First-principles data

crystal, system, functional, remark, result
cubic Mo(110) on orthorhombic Ca₂Al₂O₅(010), -, r2SCAN+rVV10, this method failed a lab check: work of separation, work of separation 1.90 J/m²
Nb/AlAs(001), -, r2SCAN with HSE06 band edges, this method failed a lab check: a barrier's change between two contacts on one III–V crystal; this method failed a lab check: a barrier's change between two nitrides or other such compounds on Si or Ge, n-type Schottky barrier 0.88 eV; p-type Schottky barrier 1.11 eV
largely disordered Ni₃Hf/amorphous HfO₂ interface, -, r2SCAN with HSE06 band edges, a learned potential made the glass; doubtful, p-type Schottky barrier 4.11 eV
TiCu/F-terminated diamond(110), -, r2SCAN with HSE06 band edges, this method failed its lab check, n-type Schottky barrier 2.04 eV; p-type Schottky barrier 3.25 eV
"junction between In₀.₁₂₅Al₀.₁₂₅Ga₀.₇₅As and In₀.₄₃₇₅Al₀.₅₆₂₅As₀.₀₆₂₅P₀.₉₃₇₅, pseudomorphic on GaAs(001)", -, HSE06 + spin-orbit coupling, -, conduction band offset of In₀.₄₃₇₅Al₀.₅₆₂₅As₀.₀₆₂₅P₀.₉₃₇₅ with respect to In₀.₁₂₅Al₀.₁₂₅Ga₀.₇₅As 0.150 eV; valence band offset of In₀.₁₂₅Al₀.₁₂₅Ga₀.₇₅As with respect to In₀.₄₃₇₅Al₀.₅₆₂₅As₀.₀₆₂₅P₀.₉₃₇₅ 0.718 eV; calculated band gap Eg of In₀.₁₂₅Al₀.₁₂₅Ga₀.₇₅As 1.280 eV; calculated band gap Eg of In₀.₄₃₇₅Al₀.₅₆₂₅As₀.₀₆₂₅P₀.₉₃₇₅ 2.147 eV
PdCu/O-terminated diamond(100), -, r2SCAN, -, specific interface energy γi -0.04 J/m²
trigonal CaMg₂As₂(0001) on rhombohedral NaTmS₂(0001), -, r2SCAN+rVV10, -, work of separation 0.52 J/m²; minimum interfacial distance 2.76 Å; interface dipole potential step ΔV 2.02 eV
TiC(100)–ML MoTe₂ interface, -, r2SCAN+rVV10, -, unrelaxed work of adhesion 0.595 J/m²; interlayer distance 3.052 Å; contact work function 4.645 eV; shift of the vacuum level caused by the 2D overlayer -0.369 eV
YCu₂/F-terminated diamond(111), -, r2SCAN, -, specific interface energy γi -4.86 J/m²
Al(001)/GaAs(001) interface with As termination and Si on the Ga site, 1.56 × 10¹⁴ atoms per square centimeter, r2SCAN, the Fermi level reaches a band edge; an idealized interface; this method failed its lab check on Si and Ge, n-SBH shift relative to the undoped interface -0.49 eV
tetragonal TeO₂(101) on cubic Nb(100), -, r2SCAN+rVV10, this method missed its lab check, out-of-plane electronic dielectric constant of the film 5.26
orthorhombic MoP₂(010) on orthorhombic Zn₂PN₃(100), -, r2SCAN+rVV10, -, minimum interfacial distance 1.77 Å; interface dipole potential step ΔV 0.69 eV
cubic Nb₃Pt(100) on tetragonal In(001), -, r2SCAN+rVV10, -, work of separation 2.86 J/m²; minimum interfacial distance 2.69 Å; work function difference (Nb₃Pt minus In) -0.12 eV
amorphous NbO₁.₈₂N₀.₄₅/4H-SiC heterojunction, -, r2SCAN with hybrid band edges, a learned potential made the glass; this method failed a lab check: barrier for electrons, conduction band offset (NbO1.82N0.45 relative to 4H-SiC) -0.713 eV
selenium replacing silicon at the interface between type-A NiSi₂(111) and Si(111), 0.49 × 10¹⁴ atoms per square centimeter, r2SCAN, an idealized interface; this method failed its lab check, segregation energy from bulk Si -1.11 eV; segregation energy from bulk NiSi₂ -1.21 eV; n-SBH shift relative to the undoped interface -0.07 eV
Nb/Cd₂SeTe(001), -, r2SCAN with HSE06 band edges, this method failed a lab check: a barrier's change between two contacts on one III–V crystal; this method failed a lab check: a barrier's change between two nitrides or other such compounds on Si or Ge, n-type Schottky barrier 0.02 eV; p-type Schottky barrier 1.08 eV
F interstitial at the PtSi/Si interface with PtSi(001) ∥ Si(001), 0.84 × 10¹⁴ atoms per square centimeter, HSE06, another sort of site lies lower; an idealized interface; the same calculation in r2SCAN failed its lab check, segregation energy from bulk Si -1.88 eV; segregation energy from bulk PtSi -2.80 eV; partitioning energy (bulk PtSi minus bulk Si) 0.92 eV; n-SBH shift relative to the undoped interface -0.07 eV
HfC/AlN(0001), -, r2SCAN, -, specific interface energy γi 1.21 J/m²
orthorhombic Ca₂GeO₄(100) on orthorhombic SrGd₂O₄(001), -, r2SCAN+rVV10, -, work of separation 0.95 J/m²; minimum interfacial distance 2.34 Å; interface dipole potential step ΔV -1.43 eV
Sb(0001) on CaF₂(111) (fluorite structure), -, r2SCAN+rVV10 with HSE06 band edges, -, n-type Schottky barrier 4.18 eV
In(101) on Sn-ended SrSnO₃(010) (orthorhombic perovskite structure), -, r2SCAN+rVV10, this method failed a lab check: a work of adhesion's change between two substrates, work of separation 1.15 J/m²; work of adhesion (limited to the metal's work of cohesion) 1.03 J/m²; wetting angle θ 0 degrees
substitutional Al on the Si site at the Er₃Si₅(112̄1)/Si(001) interface, 1.69 × 10¹⁴ atoms per square centimeter, r2SCAN, another sort of site lies lower; an idealized interface; this method failed its lab check, segregation energy from bulk Si -1.03 eV; segregation energy from bulk Er₃Si₅ 0.13 eV; partitioning energy (bulk Er₃Si₅ minus bulk Si) -1.16 eV; n-SBH shift relative to the undoped interface -0.04 eV
tetragonal Hf₃Si₂(110) on cubic AlAs(110), -, r2SCAN+rVV10, -, minimum interfacial distance 2.57 Å; interface dipole potential step ΔV -0.31 eV
amorphous SiTiO₄/ML WS₂ heterojunction, -, r2SCAN, a learned potential made the glass; this method failed its lab check, ρ (insulator) 2.429 g/cm3; insulator ε∞ 2.849